Calculated properties

Mn in an interstitial position (Mnᵢ) in ordered InAs₀.₂₅P₀.₇₅ (P4̄3m) (an ordered alloy) was studied in r2SCAN+rVV10, where its QTAIM charge of the Mn atom with the defect in the +2 charge state equals 0.97 e.

An O atom (of a hydroxyl; neighbours Ga at 1.97 Å (which has 5 O), Ga at 1.99 Å (5 O), Zn at 2.37 Å (5 O); H at 0.990 Å; 0.99 Å from the defect) at interstitial H (charge +1; as a hydroxyl; nearest metals Ga at 2.3 Å, Ga at 2.5 Å, Ga at 2.5 Å, In at 2.6 Å and Zn at 3.0 Å) in amorphous multicomponent oxide with In, Ga and Zn cations in a mole ratio of 2:2:1 (1 eV broadening, energy scale calibrated to ZnO's measured peak) was studied in r2SCAN with half a core hole (remark: such values missed their lab check; a learned potential made the glass), where its photon energy at which the O K-edge absorption cross section first reaches 0.25 Mb equals 534.33 eV, its center of mass of the O K-edge XAS spectrum between 528 and 548 eV equals 540.69 eV, its photon energy of the 1st of 4 absorption maxima at the oxygen K edge equals 536.7 eV, its O K-edge XAS peak position (peak 2 of 4) equals 540.1 eV, its position of the 3rd of 4 oxygen K-edge X-ray absorption peaks equals 543.0 eV and its O K-edge XAS peak position (4th of 4 peaks) equals 546.1 eV.

Within PBEsol ΔSCF on r2SCAN+rVV10 geometries, a Ru atom (bonded to 4 C, and to 2 Ru and 2 Al of the surface) of intact adsorbed (benzene)(1,3-cyclohexadiene)ruthenium on clean RuAl(110) (coverage 1.00 per nm²) (remark: its lab check passed, but had no case like this; partly dissociated, with a bond stretched by over 18%; its calibration, in a metal, may not carry over; at best metastable, as a reacted form is lower; less sure for a transition metal in a compound) is found to have a Ru 3d5/2 binding energy (referenced to the Fermi level, calibrated to one measured line) of 279.43 eV.

Within harmonic transition-state theory on r2SCAN+rVV10//rev-vdW-DF2, the conversion of surface-bound CH₃OH to surface-bound CH₃O and one H adatom on Rh(111) with acac preadsorbed at an areal density of 1.9 nm⁻² (1.57 nm² cell, acac: acetylacetonate) (remark: the same calculation in rev-vdW-DF2 missed its lab check on clean surfaces' barriers; the barrier may be too high, as the path starts above the reactants' lowest state; any barrier to entering the layer is left out; the slab's lower magnetic state isn't used) is found to have a log10 of the reactive uptake coefficient at 300 °C, excluding site blocking by the layer of -2.2.

Cr in an interstitial position neighboring a substitutional Zn impurity (Crᵢ–Zn_Si) in Si (net spin 4 μB at charge 0 and 5 μB at charge -1) was studied in DD-r2SCAN, where its trap level Et − Ev (0/−) equals 0.84 eV and its trap depth Ec − Et (0/−) equals 0.30 eV.

Within rev-vdW-DF2, CH3 adsorbed on Al-terminated θ-CuAl2(001) precovered with 1.1 iPr-amd per nm² (1.83 nm² cell, iPr-amd: N,N'-diisopropylacetamidinate) (remark: this method missed its lab check on clean surfaces) is found to have a ΔE_ads (negative for stable adsorption) of -2.33 eV.

Within DFT-PBEsol, an Ir-for-Si substitution (Ir_Si) in beta-Si₃N₄ (charge +1) (remark: its small supercell probably lowers the symmetry) is found to have a smallest eigenvalue of the on-site force-constant matrix of Ir of 19.4 eV/Å², an intermediate principal value of the onsite force-constant tensor Φii of the iridium atom of 38.9 eV/Å² and an Ir self-force constant along the stiffest principal axis of 51.7 eV/Å².

Within r2SCAN ΔSCF on r2SCAN+rVV10 geometries, a surface O atom (bonded to Hf, and to Sn of the adsorbate; accepting an H bond from O; level with the adsorbate-free surface's top heavy atom) beside the adsorbed product of the step O-H* + Sn(NMe2)4 → O-Sn(NMe2)3* + HNMe2 on hydroxylated monoclinic HfO2(-111), with 2.3 terminal OH and 2.3 bridging OH per nm² (coverage 0.76 per nm²) (remark: its lab check passed, but had no case like this; the product may have lower forms) is found to have an EB(O 1s) (adsorbate-free surface E_vac = 0, calibrated to one experimental line) of 534.82 eV, an O 1s relative binding energy (substrate line set to zero) of -0.38 eV, an O 1s XPS shift due to initial-state effects, measured from the substrate's own peak of -0.41 eV and a core-hole screening contribution to the O 1s BE shift relative to the substrate signal of 0.03 eV.

Within PBE0-D3(BJ) on r2SCAN+rVV10 geometries, the reaction Si-O + CH3OH → Si-OCH3 + H-O of one molecule with one Si-O bond in amorphous silicon oxycarbide with 9% C and no H (modelled as Si42C10O64) (at one 1.67 Å bond picked as typical, with the attacked Si bonded to 3 O and 1 C, and the leaving O to 2 Si at an angle of 131° to the bond) (remark: the glass is a bond-switching model) is found to have a calculated electronic gap of the cell at k = 0 before the gas molecule enters of 6.71 eV, a calculated Γ-point band gap of the supercell in the pre-reaction complex of 6.71 eV, a calculated transition-state band gap at Γ of 6.73 eV and a calculated cell bandgap at the Γ point after the reaction of 6.62 eV.

Within DFT-r2SCAN, Ga on Hf's site next to N on O's site in HfZrO4 (Pc) (an ordered alloy, in its lowest form at each charge) (remark: its two charges lie on unlike sites or axes; not checked against measurements) is found to have a trap level Et − Ev (2+/+) of 1.08 eV, a rate of change with pressure of ET − EV for the (+2/+1) level of 2 meV/GPa and a pressure coefficient of the (+2/+1) transition level relative to the conduction band, as depth below the CBM of 11 meV/GPa.

Within B3LYP-D4/C-PCM, TS2 for the aqueous ClO⁻ oxidation of the Ge-Si bond in the Ge(SiH₃)₂(OH)-SiH₃ cluster model of SiGe (3 further explicit waters, etchant at 1 mol/L, multistep oxidation; at this point: Ge-O forms, Ge-Si breaks and O-Cl breaks) is found to have a Ge–Si(leaving group) distance of 2.463 Å, an imaginary frequency magnitude of 216 cm^-1, a length of the partially formed Ge-O bond of 2.852 Å and an angle between the incoming and leaving groups at the reaction center of 40 °.

Au diffusion via vacancies in ZrSi₂ (Cmcm) (on Si's site, paired with a vacancy of Si, axes c < a < b) was studied in DFT-r2SCAN (remark: not checked against measurements), where its solute–vacancy binding energy (positive = attractive) equals -0.23 eV.